YIrGe2 (yttrium iridium germanide) (space group Immm), (0 0 1) surface; PET-MAD; E_ads(CH4, molecular) (MLIP energies and geometries): -0.42 eV
As2BiO8Tl (space group I-4); r²SCAN; calculated band gap Eg: 1.84 eV
neutral OV in zinc-blende SiC at a lattice strain of (+2, +2, +1.5)%; our DFT code (r²SCAN); photon energy of the ZPL: 1.287 eV; Huang-Rhys factor S: 1.80; z component of the Stark dipole: -1.86 D
RbBi2F7 (space group P-421m), no spin; r²SCAN; ρ_calc: 6.02 g/cm^3; cohesive energy Ec: 3.82 eV atom⁻¹
SeSiTi (space group Pnma), (1 0 3) surface; r²SCAN+rVV10; vacuum work function: 4.79 eV
YPt2Sn (space group P63/mmc); r²SCAN; ρ_calc: 12.31 g/cm^3; decomposition energy ΔEd (compound minus competing phases): -32 meV atom⁻¹; cohesive energy Ec: 5.77 eV atom⁻¹; DOS at EF: 0.44 per eV per atom
900 °C-grown Si_(1−x)Ge_x:Al (x = 10%, Al concentration 10^19.9 cm⁻³); VASP (PBEsol); base-10 logarithm of the hole concentration per cm³: 19.90; EA − EV: 0.0286 eV; supersaturation of the dopant: 0.181 eV
NaLaTiO4 (sodium lanthanum titanium oxide) (space group P4/nmm); an optimally tuned hybrid with spin-orbit coupling; calculated band gap Eg: 4.82 eV